First-principles data

ZrIrBi [F-43m]
functional: r2SCAN meta-GGA
r2SCAN electronic dielectric constant: 18.33

chromium sulfide bromide [#131]
functional: r²SCAN+rVV10, averaged at 300 K
average effective mass of holes: 0.86 m_0

Al$_3$Li$_4$Si$_3$O$_{12}$Br sodalite
functional: r2SCAN meta-GGA
optical permittivity ε$_{opt}$: 2.43

YTaB4 [Cmmm]
functional: r2SCAN meta-GGA
density: 7.91 g cm⁻³
formation energy ΔE$_{cp}$ relative to the most competing phases: 101 meV per atom
cohesive energy: 6.83 eV per atom
electronic density of states at the Fermi level N(E$_F$): 0.13 per eV per atom

cesium stannate [#63]
functional: r2SCAN meta-GGA
cell volume per atom: 21 Å^3/atom

CoLaSi$_2$ [#63]
functional: PBEsol with the coupling to phonons
linear specific heat coefficient: 7.79 mJ/(mol K²)

Li$_2$NaSi [#166]
functional: r2SCAN meta-GGA
heat of formation: 0.0 eV per atom

Mg$_2$Ba$_2$LiN$_3$ [#194], gap: HSE06, wavelength: 589, thickness: 50
functional: r²SCAN with independent particles and HSE06's gap
spread of the absorption onset energy E$_{onset}$ between polarisations: 0.02 eV
α at λ = 589 nm: 4.85 per μm
maximum theoretical power conversion efficiency (PCE) of a solar absorber layer 50 nm thick: 12.9 %
IPA optical dielectric constant: 6.17